Computed values

Q: What does rVV10+U give for a sheet of NpSeO5 (P21/m) (1 layer)?
A: The net moment is 0.14 μB/atom.

Task: estimate the hybrid DFT (HSE06) result for the AlFeLa2O6(100) surface (I4/m) (5.4 Å film) (remark: not the ground state).
Answer: net moment 0.50 μB/atom

Task: estimate the HSEsol result for Mn2Ag2AlS6 (C2/m).
Answer: net moment 0.64 μB/atom

Q: What does DFT (r2SCAN) give for RuCs2F2I3Br (Fmm2)?
A: The net moment is 0.22 μB/atom.

Task: estimate the DFT (PBEsol) result for the VTiNb2O8(010) surface (Imm2) (10.0 Å film) (remark: doubtful: a label or description may not fit the structure that was computed).
Answer: net moment 0.16 μB/atom

Task: estimate the DFT (r2SCAN) result for the Ni5Ge(010) surface (Cmmm) (5.2 Å film).
Answer: net moment 0.32 μB/atom

Task: estimate the DFT (r2SCAN) result for the TiCr2Ag2Se6(10-10) surface (P-31m) (16.3 Å film).
Answer: net moment 0.55 μB/atom

Task: estimate the DFT (PBEsol) result for Co3NiB2 (Fmm2).
Answer: net moment 0.39 μB/atom

Task: estimate the DFT (PBEsol) result for the RhFeBaAs2(100) surface (I-4m2) (7.9 Å film) (remark: doubtful).
Answer: net moment 0.14 μB/atom

Task: estimate the DFT (PBEsol) result for Co2CsS2 (I4/mmm).
Answer: net moment 0.31 μB/atom

Task: estimate the r2SCAN+D3(BJ)-ATM result for the (101) surface of Cu2ZrF8 (I422) (14.1 Å film).
Answer: net moment 0.18 μB/atom

Task: estimate the hybrid DFT (HSE06) result for the CrCuSr2O3S(100) surface (P4/nmm) (3.9 Å film).
Answer: net moment 0.38 μB/atom